1. Mo(110)-(2×1) with 0.5 ML of O in threefold hollow sites, C atom (bonded to 2 H and 2 C; one of 2 alike) of intact adsorbed tricarbonyl(1,3-cyclohexadiene)ruthenium, θ = 0.89 nm⁻²: r2SCAN ΔSCF on r2SCAN+rVV10 geometries (remark: not checked against measurements; a bond of the surface opens) initial-state part of the C 1s shift (relative to C bonded to 2 H and 2 C in gaseous Ru(chd)(CO)3, after adding the adsorbate-free surface's work function) 1.06 eV